Computed values

| compound | system | theory | remark | log10 θ$_{eq}$ of the intact molecule at 250 °C, neglecting reactions |
|---|---|---|---|---|
| amorphous SiO$_2$ with 4.1 OH/nm² | tris(acetylacetonato)ruthenium adsorbed on a full inhibitor layer of acetic acid (bound by AcOH + OH* → C2H3O2* + H2O; 3.4 per nm²), less one molecule per cell,, at a gas pressure of 10 Pa, in a 1.45 nm² simulation cell | transition-state theory on r2SCAN+rVV10 | not checked against measurements; crowded by its periodic images; one patch of a glass that a learned potential made; the slab has a lower form; with estimated vibrations | -4.6 |
| bare Ru(0001) | tricarbonyl(2,3-dimethylbutadiene)ruthenium adsorbed on a full inhibitor layer of bis(dimethylamino)dimethylsilane (bound by SiMe2(NMe2)2 → SiC6H17N2* + ½ H2; 1.9 per nm²), 1.57 nm² cell, gas at 10 Pa | transition-state theory on rev-vdW-DF2//r2SCAN+rVV10 | not checked against measurements; with estimated vibrations | -11.1 |
| clean tungsten (110) surface | bis(tert-butylimido)bis(dimethylamido)molybdenum adsorbed on a full inhibitor layer of butylphosphonic acid (bound by BuPO3H2 → PC4H10O3* + ½ H2; 5.4 per nm²), less one molecule per cell,, at a gas pressure of 10 Pa, in a 1.48 nm² simulation cell | transition-state theory on rev-vdW-DF2//r2SCAN+rVV10 | not checked against measurements; the reference layer relaxed to a lower form; with estimated vibrations | -10.9 |
| amorphous Al$_2$O$_3$ with 7.2 OH/nm² | acetic acid adsorbed, at a gas pressure of 10 Pa, in a 1.11 nm² simulation cell | transition-state theory on rev-vdW-DF2//r2SCAN+rVV10 | not checked against measurements; includes a surface proton's move; one patch of a glass that a learned potential made; the slab has a lower form | -1.7 |
| a-Si$_3$N$_4$ with 4.3 NH$_2$/nm² and 4.3 NH/nm² | pyridine adsorbed, at a gas pressure of 10 Pa, in a 1.16 nm² simulation cell | transition-state theory on rev-vdW-DF2//r2SCAN+rVV10 | not checked against measurements; one patch of a glass that a learned potential made; the slab has a lower form | -7.7 |
| clean copper (111) surface | tetrakis(dimethylamido)hafnium adsorbed on a full inhibitor layer of pyridine (bound by pyridine → C5H4N* + ½ H2; 4.7 per nm²), at a gas pressure of 10 Pa, in a 1.48 nm² simulation cell | transition-state theory on r2SCAN+rVV10 | not checked against measurements; with estimated vibrations | -9.8 |
| amorphous HfO$_2$ with 6.7 OH/nm² | bis(cyclopentadienyl)dimethylhafnium adsorbed on a full inhibitor layer of (dimethylamino)trimethylsilane (bound by SiMe3(NMe2) + H* → SiC3H9* + C2H7N; 2.5 per nm²), less one molecule per cell,, at a gas pressure of 10 Pa, in a 1.19 nm² simulation cell | transition-state theory on HSE06-D3(BJ)//r2SCAN+rVV10 | not checked against measurements; one patch of a glass that a learned potential made; with estimated vibrations | -2.5 |
| AlN(0001) with 75% of the surface Al atoms bearing NH$_2$ and 25% bearing NH$_3$ | dicarbonyl(methylcyclopentadienyl)(nitrosyl)molybdenum adsorbed, at a gas pressure of 10 Pa, in a 1.00 nm² simulation cell | transition-state theory on HSE06-D3(BJ)//r2SCAN+rVV10 | not checked against measurements; the polar slab has an unscreened field | -7.5 |
| bare Co(0001) | (cyclopentadienyl)trimethoxohafnium adsorbed, 0.84 nm² cell, gas at 10 Pa | transition-state theory on r2SCAN+rVV10 | crowded by its periodic images | 0.0 |
| clean molybdenum (110) surface | bis(cyclopentadienyl)dihydridomolybdenum adsorbed on a full inhibitor layer of acetylacetone (enol) (bound by Hacac → C5H7O2* + ½ H2; 3.3 per nm²), at a gas pressure of 10 Pa, in a 1.54 nm² simulation cell | transition-state theory on r2SCAN+rVV10 | not checked against measurements; with estimated vibrations | -8.1 |
| TiN(111) + 1 ML O (next-layer N sites) + 1/3 ML H (on O) | butanal adsorbed, at a gas pressure of 10 Pa, in a 0.93 nm² simulation cell | transition-state theory on r2SCAN+rVV10 | not checked against measurements | -6.3 |
| amorphous MoO3 with 4.1 OH per nm² (a model of molybdenum's native oxide) | MoOCl4 adsorbed, 1.46 nm² cell, gas at 10 Pa | transition-state theory on HSE06-D3(BJ)//r2SCAN+rVV10 | not checked against measurements; one patch of a glass that a learned potential made | -4.5 |
| Si(100)-(2×1), with one H on each dimer atom | HfCl4 adsorbed on a full inhibitor layer of butylphosphonic acid (bound by BuPO3H2 + H* → PC4H10O3* + H2; 5.1 per nm²), less one molecule per cell,, 1.18 nm² cell, gas at 10 Pa | transition-state theory on rev-vdW-DF2//r2SCAN+rVV10 | not checked against measurements; with estimated vibrations | -6.4 |